Compound; Space group; System; Theory; Remark; E_surf [J m-2]
GeHfO₄(010) slab; P2₁/m, monoclinic; 7.8-Å-thick slab; DFT-PBEsol; -; 0.6
rutile HfO₂(001) slab; -; 9.6-Å-thick slab; DFT (LDA); doubtful: it includes the strain energy of another functional's geometry; 2.2
In3Ga2As5; Cm; (010) surface, 4.2 Å film; PET-OMAD-S (machine-learned potential); -; 0.5
Sc₅InN₆(010) slab; C2/m, monoclinic; 4.8-Å-thick slab; DFT-PBE; -; 2.9
In₂O₃(010) slab; Pbcn, orthorhombic; 8.3-Å-thick slab; DFT-PBEsol; -; 1.4
BaSrNF(112̄0) slab; R3m, rhombohedral; 7.7-Å-thick slab; SevenNet-l3i5 (machine-learned potential); -; 0.6
PtCoO₂(112̄0) slab; R3̄m, rhombohedral; 8.4-Å-thick slab; DFT (r2SCAN); doubtful: it includes the strain energy of another functional's geometry; 2.0
CaFeCoAs₂(100) slab; I4̄m2, tetragonal; 5.8-Å-thick slab; DFT-PBE; doubtful: the cell's symmetry or starting geometry may have kept it from a lower structure; 1.4
Sr2FeH6; Fm-3m; (111) surface, 17.2 Å film; SevenNet-l3i5 (machine-learned potential); -; 0.3
FePtSi2; P21; (001) surface, 14.1 Å film; WC; doubtful: it includes the strain energy of another functional's geometry; 2.0
C16 Zr₂Ni(101) slab; -; 6.1-Å-thick slab; EAM (force field); -; 1.9
TaP; P-6m2; (11-20) surface, 10.0 Å film; DFT-PBEsol; -; 3.0
NiFe(100) slab; C2, monoclinic; 6.0-Å-thick slab; DFT (r2SCAN); doubtful: it includes the strain energy of another functional's geometry; 2.2
SrZn₂Sb₂(101̄1) slab; P3̄m1, trigonal; 10.4-Å-thick slab; PET-OMat-S (machine-learned potential); -; 0.4
L10 CoPt(101) slab; P4/mmm, tetragonal; 6.5-Å-thick slab; EAM (force field); -; 2.4
β-BeO(100) slab; -; 11.5-Å-thick slab; DFT (r2SCAN); -; 1.0
InCu3O2; R-3m; (0001) surface, 6.5 Å film; WC; doubtful: it includes the strain energy of another functional's geometry; 0.2
Na3PSe4; P-421c; (100) surface, 7.4 Å film; PET-OMAD-S (machine-learned potential); -; 0.3
NaYF₄(112̄0) slab; R3̄m, rhombohedral; 3.8-Å-thick slab; PET-MAD-S 1.6+D3(BJ) (machine-learned potential); -; 0.6
HfWC(112̄0) slab; P3m1, trigonal; 7.8-Å-thick slab; DFT (LDA); doubtful: it includes the strain energy of another functional's geometry; 3.3
CaGa₂Sb₂(112̄0) slab; R3̄m, rhombohedral; 6.5-Å-thick slab; rSCAN; doubtful: it includes the strain energy of another functional's geometry; 0.7
TiPdSi2; Pmn21; (100) surface, 7.8 Å film; DFT (r2SCAN); doubtful: it includes the strain energy of another functional's geometry; 1.2
Pb3Sn; P63/mmc; (0001) surface, 11.3 Å film; PW91; doubtful: it includes the strain energy of another functional's geometry; 0.2
Sn₂SiC(112̄0) slab; R3m, rhombohedral; 3.8-Å-thick slab; PET-OMat-S (machine-learned potential); -; 0.5
In₂GaSb₂As(010) slab; Cm, monoclinic; 9.0-Å-thick slab; MACE-MPA-0+D3(BJ) (machine-learned potential); -; 0.6
D022 TiAl₃(100) slab; -; 9.5-Å-thick slab; DFT (r2SCAN); doubtful: it includes the strain energy of another functional's geometry; 2.0
CoNiCu(010) slab; Imm2, orthorhombic; 3.6-Å-thick slab; EAM (force field); -; 1.9
AgTcO₄(001) slab; I4₁/a, tetragonal; 11.1-Å-thick slab; DFT (LDA); -; 0.4
β-FeB(001) slab; Pnma, orthorhombic; 6.0-Å-thick slab; CHGNet 0.3.0 (machine-learned potential); -; 1.7
YScAlN₃(112̄0) slab; P3m1, trigonal; 8.0-Å-thick slab; PET-MAD-S 1.6 (machine-learned potential); -; 2.3
B2 YCu(110) slab; -; 9.7-Å-thick slab; DFT-PBEsol; -; 1.2
NbP(100) slab; I4₁md, tetragonal; 5.0-Å-thick slab; optB88-vdW; doubtful: it includes the strain energy of another functional's geometry; 2.8